With PBEsol, we obtain for V7Ru5(010) (Cmmm, no. 65) (12.6 Å film) a work function φ of 4.84 eV.